Simulation summary

A neutral Mg vacancy (site 2 of 4) in MgZnSe2 (Cm) (32-atom cell) was studied in r2SCAN meta-GGA, where its average outward movement of the atoms coordinating the defect site equals 0.002 angstrom and its maximum change in position of a host atom equals 0.207 angstrom.
orthorhombic Al1 As2 B4 P1 Sb2 (Imm2) was studied in HSE06 hybrid DFT, where its calculated bandgap energy equals 1.2 eV.
FrAgSnCl2F4 (C2) was studied in HSE06 hybrid DFT, where its bulk modulus B equals 14 GPa.
Within r2SCAN meta-GGA, the (110) surface of Ir2ZnGa (P4/mmm) (6.4 Å film) is found to have an E_surf of 2.0 J m-2.
Within TPSSh, I substituting for Se in NaAlSe2 (C2/c) (1 in 16) is found to have a calculated widest band gap in the vicinity of the Fermi level of 2.280 eV, a calculated energy of the lowest unoccupied state relative to the highest occupied state of 0.711 eV, a M_tot per cell of 1 Bohr magnetons and a largest single-site spin moment (m_max) of 0.236 Bohr magnetons.
rhombohedral Bi1 In1 Te2 (R3m) was studied in TASK (remark: doubtful), where its me* equals 0.25 m₀.
Within r2SCAN-L, C at the N position (C_N) (site 2 of 3) in hexagonal N5 Nb4 V1 (P6̄m2) (sublattice concentration 1/20) (remark: doubtful: it includes the strain energy of another functional's geometry) is found to have an energy of substitution of 1.9 eV.
In substituting for Pd (site 1 of 4) in NbPd9Ag2 (P4/mmm) (1 in 18) was studied in r2SCAN meta-GGA, where its energy of substitution equals 0.4 eV.
Within GGA-PBEsol, LaY2In9 (P4/mmm) is found to have a density of states within about 0.4 eV of the Fermi energy of 0.440 states/eV per atom.
The (100) surface of Ga5As2Sb3 (I-4m2) (6.3 Å film) was studied in HSE06 hybrid DFT, where its calculated min. direct gap equals 0.773 eV.
A 2D sheet of monoclinic ordered GaTe₀.₂₅S₀.₇₅ (Cm) (N = 2 layers) was studied in r2SCAN+D3(BJ), where its calculated min. direct gap equals 1.526 eV.
Within GGA-PBEsol, a neutral P vacancy defect (Vac_P) (site 3 of 4) in rhombohedral Al1 Au4 P10 (R3m) (30-atom supercell, elemental reference states) is found to have a defect formation enthalpy ΔHf of 1.4 eV.
Within GGA-PBEsol, MnP-type vanadium monosulfide (remark: doubtful: two programs disagree under PBEsol) is found to have a k (589 nm) of 3.285.
Within GGA-PBEsol, a (112̄0)-oriented rhombohedral Au1 Mn2 N1 surface (R3̄m) (film 7.2 angstroms in thickness) is found to have a density of states within about 0.2 eV of the Fermi energy of 0.644 states/eV per atom, a spin polarization P close to the Fermi level of -16.14 % and a largest single-site spin moment (m_max) of 2.615 Bohr magnetons.
Within GGA-PBEsol, rhombohedral O6 Os1 Rh1 Sr2 (R3̄) is found to have a reflectance at 589 nm of 43.94 %, a refractive index at a wavelength of 589 nm of 1.570, a k (589 nm) of 2.144, a refractive index at a wavelength of 193 nm of 1.964 and a k (193 nm) of 1.117.
Mg substituting for Si in BaSi2 (P6/mmm) (1 in 24) was studied in r2SCAN meta-GGA (remark: doubtful: the cells may differ in a second way, such as a distortion that only some of them made, so their differences needn't come from the stated change), where its density of states within about 0.4 eV of the Fermi energy equals 0.445 states/eV per atom.
The (001) surface of Ba2In2O5 (C2/m) (11.9 Å film) was studied in GGA-PBEsol, where its electron affinity χ equals 3.7 eV.
Within PET-OMat-S (machine-learned potential), a (110)-oriented tetragonal Ni2 V1 Zn1 surface (P4/mmm) (film 5.4 angstroms in thickness) is found to have an E_surf of 2.2 J m-2.
Os at the Ru position (Os_Ru) in tetragonal Ag1 Ru1 Sc4 (P4/mmm) (sublattice concentration 1/4) was studied in r2SCAN meta-GGA, where its energy of substitution equals 0.2 eV.
A neutral In-on-Au antisite defect (In_Au) in cubic Au3 In1 (Pm3̄m) (32 atoms per supercell) was studied in HSEsol (remark: doubtful), where its density of states within about 0.4 eV of the Fermi energy equals 0.290 states/eV per atom.
The (10-10) surface of Mo2CoNi2Si4 (P-3m1) (9.8 Å film) was studied in DFT-LDA, where its WF equals 4.8 eV.
Within r2SCAN+SOC, Ta substituting for Sc in ScNi2P2 (P-3m1) (1 in 6) is found to have a density of states within about 0.4 eV of the Fermi energy of 0.669 states/eV per atom.
Pb at the Mg position (Pb_Mg) in tetragonal Mg1 Pt2 (I4₁/amd) (sublattice concentration 1/8) was studied in DFT-LDA (remark: doubtful: it includes the strain energy of another functional's geometry), where its energy of substitution equals 2.0 eV.
Within GGA-PBEsol, a (010)-oriented orthorhombic Pb4 Se5 Sr1 surface (Immm) (film 12.2 angstroms in thickness) is found to have an E_surf of 0.3 J m-2.
A neutral Sn-on-Ge antisite defect (Sn_Ge) in tetragonal Ge2 N4 Sn1 (I4̄2d) (28 atoms per supercell) was studied in r2SCAN meta-GGA, where its calculated widest band gap in the vicinity of the Fermi level equals 1.474 eV and its calculated energy of the lowest unoccupied state relative to the highest occupied state equals 1.474 eV.
A 2D sheet of monoclinic HfTe₅ (hafnium pentatelluride) (Cm) (number of layers: 1) was studied in N12-SX, where its VBM depth below vacuum equals 4.8 eV.
a (101)-oriented tetragonal Al2 Ba1 Te4 surface (P4/nbm) (film 10.5 angstroms in thickness) was studied in r2SCAN meta-GGA (remark: doubtful: the cells may differ in a second way, such as a distortion that only some of them made, so their differences needn't come from the stated change), where its electron affinity χ equals 3.5 eV.
orthorhombic ordered Pb₂SnSTe₁.₅Se₀.₅ (Amm2) was studied in MACE-MPA-0 (machine-learned potential), where its formation energy per atom equals -0.4 eV per atom.
a (110)-oriented tetragonal Co4 Mn1 surface (I4/m) (film 3.9 angstroms in thickness) was studied in r2SCAN+rVV10, where its total magnetic moment per atom equals 2.3 μB per atom.
Within HSE06 hybrid DFT, tetragonal Br5 In2 K3 (I4/mmm) is found to have a formation energy per atom of -1.5 eV per atom.
Within MACE-MPA-0 (machine-learned potential), monoclinic Ba1 Cl1 N3 (P2₁/m) is found to have a volume of 20 Å3/atom.
A neutral Br vacancy defect (Vac_Br) in a sheet of Br1 H1 I1 Y1 (36-atom supercell, elemental reference states) was studied in r2SCAN meta-GGA, where its defect formation enthalpy ΔHf equals 3.9 eV.